Calculated properties

1. polar orthorhombic hafnium oxide (Pca2_1, no. 29), (Sr_Hf + Ta_Hf) complex, charge 0, spin 1/2, about C1 symmetry, nucleus: Hf with 7 O at 2.03 to 2.27 Å, 4.0 Å from the atom with the most spin: HSE06 (remark: this charge is never the stable one; the electron may be partly the host's own; the isotropic part lacks core polarization) A_iso(¹⁷⁷Hf) 16.2 MHz, dipolar ¹⁷⁷Hf hyperfine coupling constant T (A∥ = a_iso + 2T) 4.64 MHz